Calculated properties

r2SCAN meta-GGA predicts that a H–Nb defect pair (H(i)–Nb(Hf)) in monoclinic hafnium oxide (charge 0, C1 symmetry, local vibrational mode: the highest of 3, mainly a stretch of Nb-H) has a fraction of the mode's kinetic energy localized on the defect's H atom of 0.99.
r2SCAN meta-GGA predicts that a Mg–As defect pair (Mg(Si)–As(Si)) in 4H-silicon carbide (4H polytype, charge +1, Cs symmetry, local vibrational mode: the highest of 4, mostly of atoms other than the defect's Mg, in a phonon gap) has a squared amplitude of the normalized mass-weighted eigenvector on a C atom 2.07 Å from the defect Mg of 0.66 and a fraction of the mode's kinetic energy localized on the defect's Mg atom of 0.07.
r2SCAN meta-GGA gives an O–C defect pair (O(N)–C(Si)) in beta-silicon nitride (P6_3/m, No. 176) (charge 0, Cs symmetry, local vibrational mode: the only one, mainly a stretch of N-C) (remark: may lie within the host's longitudinal optical band) a fraction of the mode's kinetic energy localized on the defect's C atom of 0.55, a normalized kinetic energy distribution (KED) weight in the mode for a neighboring N atom 1.44 Å away from the defect's C of 0.24, a mode kinetic energy fraction on N at 1.47 Å from the defect C atom (higher value of 2 such neighbors) of 0.04, a KE(N)/KE(mode) for N at 1.47 Å from defect C (lower ratio of 2 such atoms) of 0.04 and an angle of the mode eigenvector to the crystallographic c axis at the defect's carbon atom of 89 °.
r2SCAN meta-GGA predicts that N on O's site next to a vacancy of In in bixbyite In2O3 (Ia-3) (charge +2, C1 symmetry, local vibrational mode: the 2nd highest of 3 found about its light atoms, an asymmetric O-N-O stretch) (remark: the defect has a further local mode, which wasn't calculated) has a fraction of the mode's kinetic energy localized on the defect's N atom of 0.65, a normalized kinetic energy distribution (KED) weight in the mode for a neighboring O atom 1.27 Å away from the defect's N of 0.27, a normalized kinetic energy distribution (KED) weight in the mode for a neighboring O atom 1.25 Å away from the defect's N of 0.08 and a displacement angle θ relative to ⟨110⟩ (defect N) of 10 °.
r2SCAN meta-GGA gives C on Si's site next to interstitial H in alpha-quartz SiO2 (P3221) (charge +1, C1 symmetry, local vibrational mode: the 2nd highest of 6) a fraction of the mode's kinetic energy localized on the defect's C atom of 0.67, a normalized kinetic energy distribution (KED) weight in the mode for a neighboring O atom 1.27 Å away from the defect's C of 0.21, a normalized kinetic energy distribution (KED) weight in the mode for a neighboring O atom 1.28 Å away from the defect's C of 0.07 and an angle of the mode eigenvector to the crystallographic c axis at the defect's carbon atom of 51 °.
r2SCAN meta-GGA predicts that N on O's site next to a vacancy of Ga in beta-Ga2O3 (C2/m) (charge +4, at a 4-fold site of Ga and a 4-fold site of O, C1 but nearly Cs symmetry, local vibrational mode: the 2nd highest of 3) has a fraction of the mode's kinetic energy localized on the defect's N atom of 0.74, a mode kinetic energy fraction on O at 1.26 Å from the defect N atom (higher value of 2 such neighbors) of 0.12 and a KE(O)/KE(mode) for O at 1.26 Å from defect N (lower ratio of 2 such atoms) of 0.12.
r2SCAN meta-GGA gives an O–Se defect pair (O(i)–Se(Si)) in diamond cubic silicon (Fd-3m, No. 227) (charge +1, Cs symmetry, local vibrational mode: the 2nd highest of 2, mostly of atoms other than the defect's O) a squared amplitude of the normalized mass-weighted eigenvector on a Si atom 1.64 Å from the defect O of 0.46, a squared amplitude of the normalized mass-weighted eigenvector on a Si atom 1.60 Å from the defect O of 0.43 and a fraction of the mode's kinetic energy localized on the defect's O atom of 0.09.
r2SCAN meta-GGA predicts that N replacing P (N(P)) in zincblende gallium phosphide (F-43m, No. 216) (charge 0, Td symmetry, local vibrational mode: the only one, 3-fold degenerate) has a fraction of the mode's kinetic energy localized on the defect's N atom of 0.91.
r2SCAN meta-GGA predicts that a vacancy–C defect pair (V(O)–C(Al)) in corundum (alumina) (charge +1, C1 symmetry, local vibrational mode: the 2nd highest of 2, mainly a stretch of O-C) has a fraction of the mode's kinetic energy localized on the defect's C atom of 0.63, a normalized kinetic energy distribution (KED) weight in the mode for a neighboring O atom 1.35 Å away from the defect's C of 0.24, a normalized kinetic energy distribution (KED) weight in the mode for a neighboring O atom 1.33 Å away from the defect's C of 0.03 and an angle of the mode eigenvector to the crystallographic c axis at the defect's carbon atom of 88 °.
r2SCAN meta-GGA gives interstitial N in wurtzite GaN (P63mc) (charge -1, Cs symmetry, local vibrational mode: the 4th highest of 5, in a phonon gap) a fraction of the mode's kinetic energy localized on the defect's N atom of 0.35, a fraction of the mode's kinetic energy on one N atom 1.45 Å from the defect N atom of 0.18, a squared amplitude of the normalized mass-weighted eigenvector on a N atom close to the defect of 0.10, a squared amplitude of the normalised mass-weighted eigenvector on a Ga atom 1.84 Å from the defect N, larger of 2 such values of 0.06, a fraction of the mode's kinetic energy on a Ga atom 1.84 Å from the defect's N atom (smaller fraction of 2 such atoms) of 0.06 and a squared amplitude of the normalized mass-weighted eigenvector on a Ga atom close to the defect of 0.06.
r2SCAN meta-GGA gives a C–C defect pair (C(N)–C(N)) in disilicon dinitride oxide (Cmc2_1, No. 36) (charge +2, C1 symmetry, local vibrational mode: the highest of 2, shared by the defect's C and C) (remark: the structure may be metastable in r2SCAN; may lie within the host's longitudinal optical band) an E_kin(atom)/E_kin(mode) for the other of the two C atoms in the defect of 0.51, a KE(C)/KE(mode) for one of the defect's two C atoms of 0.42 and a squared amplitude of the normalized mass-weighted eigenvector on a Si atom 1.75 Å from the defect C of 0.03.
r2SCAN meta-GGA predicts that a H–C defect pair (H(i)–C(As)) in ZB gallium arsenide (charge 0, C3v symmetry, local vibrational mode: the 4th highest of 4) has a fraction of the mode's kinetic energy localized on the defect's C atom of 0.84, a fraction of the mode's kinetic energy localized on the defect's H atom of 0.07, a fraction of the mode's kinetic energy on a Ga atom 2.04 Å from the defect's C atom (largest fraction among 3 such atoms) of 0.03, a kinetic energy fraction of the mode localized on the 2nd largest contributor of the 3 Ga neighbors at 2.04 Å from the defect C of 0.03, a squared amplitude of the normalised mass-weighted eigenvector on a Ga atom 2.04 Å from the defect C, 3rd largest of 3 such values of 0.03 and a displacement angle θ relative to ⟨111⟩ (defect C) of 0 °.